Simulation summary

We ran r²SCAN on hexagonal GaN (P63mc) in which Zn substitutes for 1.39% of the Ga (dopant concentration 6.1×10²⁰ cm⁻³) (periodic dopants in the neutral charge state, lattice vectors of the r2SCAN-relaxed undoped host, spin-orbit effects omitted) (remark: not checked against measurements) and found that its shift on doping of the lowest level into which the valence band edge splits is -0.176 eV, its spectral weight of the lowest level into which the valence band edge splits is 17 %, its shift on doping of the second-lowest level into which the valence band edge splits is 0.096 eV and its spectral weight of the second-lowest level into which the valence band edge splits is 80 %.